ZnSbO3F (space group P-1, no. 2) by r²SCAN+rVV10 => shear modulus 69 GPa, Young's modulus 182 GPa